YGa3Al2 (space group P-3m1) by LDA => density of states within about 0.4 eV of the Fermi level 0.254 states/eV per atom
Heusler SnRu2Zr, point defect In_{Sn}, 1 of 8 replaced by r²SCAN+SOC => density of states within about 0.4 eV of the Fermi level 0.242 states/eV per atom
tetragonal AgNiCo2 (space group P4/mmm), point defect Al_{Ni}, 1 of 8 replaced by r²SCAN => density of states within about 0.4 eV of the Fermi level 0.858 states/eV per atom, spin polarisation near the Fermi level -66.89 %, net spin moment of the cell 35.21 μB, largest spin moment on one atom 2.046 μB
Ti3Pt (space group Pm-3n), Lu substituting for Pt, 1 in 8 by rev-vdW-DF2 => density of states within about 0.4 eV of the Fermi level 1.251 states/eV per atom
khatyrkite (CuAl2), point defect Nb_{Cu}, Nb doping level: 25% by r²SCAN => density of states within about 0.4 eV of the Fermi level 0.391 states/eV per atom
tetragonal AgNi3Ca2Sb4 (space group P-4m2), point defect Au_{Ag}, 1 of 4 replaced by r²SCAN+SOC => density of states within about 0.4 eV of the Fermi level 0.461 states/eV per atom
tetragonal AuPd2 (space group I4/mmm) by r²SCAN => density of states within about 0.4 eV of the Fermi level 1.173 states/eV per atom
Fe12PtPd3 (space group Im-3m), Cu substituting for Pd, 1 in 6 by PBEsol => density of states within about 0.4 eV of the Fermi level 1.180 states/eV per atom, spin polarisation near the Fermi level -38.02 %, net spin moment of the cell 65.67 μB, largest spin moment on one atom 2.712 μB
Mg3Ir2RhIn3 (space group P-62m), neutral In-on-Ir antisite, 27-atom cell by PBEsol => density of states within about 0.4 eV of the Fermi level 0.450 states/eV per atom
monoclinic BaBiO3 (space group C2/m), K substituting for Ba, 1 in 6 by PBEsol => density of states within about 0.4 eV of the Fermi level 0.126 states/eV per atom
rhombohedral V3Ti4C3N4 (space group R3m), point defect Sn_{Ti} (site 1 of 4), Sn doping level: 25% by PBEsol => density of states within about 0.4 eV of the Fermi level 0.454 states/eV per atom
rhombohedral Al8Zr3Y (space group R3m) by PBEsol => density of states within about 0.4 eV of the Fermi level 0.408 states/eV per atom
hexagonal Nb2ZrN3 (space group P-6m2), neutral point defect V_{N} (site 1 of 3), 48-atom supercell by PBEsol => density of states within about 0.4 eV of the Fermi level 0.333 states/eV per atom
tetragonal AuPt2Sc3 (space group P4/mmm), neutral point defect V_{Sc} (8-fold site), 24-atom supercell by r²SCAN+SOC => density of states within about 0.4 eV of the Fermi level 0.523 states/eV per atom
tetragonal GaZn4Au (space group P4/mmm), point defect Si_{Ga}, 1 of 4 replaced by rev-vdW-DF2 => density of states within about 0.4 eV of the Fermi level 0.256 states/eV per atom
trigonal MnTi6P2 (space group P31m), substitutional vanadium impurity at the titanium site (12-fold site), 1 of 18 replaced by r²SCAN => density of states within about 0.4 eV of the Fermi level 0.932 states/eV per atom